GGA-PBEsol run on CaMgSSe in Amm2, #38, -1.2% uniaxial strain along [010] finished: calculated minimum direct band gap = 2.613 eV
MACE-MPA-0 (machine-learned potential) run on Al3BN2P2 in P-4m2, #115 finished: elastic constant C44 = 94.62 GPa, ν_VRH = 0.265, empirical Vickers hardness estimate = 10.60 GPa, polycrystalline longitudinal elastic wave velocity vl = 8.724 km/s, transverse elastic wave velocity in the polycrystal = 4.937 km/s, Debye temperature from elastic constants = 693.4 K
MACE-MPA-0 (machine-learned potential) run on C6CrMoSi4 in P3m1, #156 finished: Voigt–Reuss–Hill shear modulus = 93.52 GPa, Young's modulus E in the Hill approximation = 235.9 GPa, elastic constant C11 = 315.1 GPa, elastic constant C12 = 86.02 GPa, elastic constant C13 = 90.10 GPa, elastic constant C33 = 320.9 GPa
r²SCAN run on N4NbTi2Zr in Pmm2, #25 finished: formation energy = -1.7 eV/atom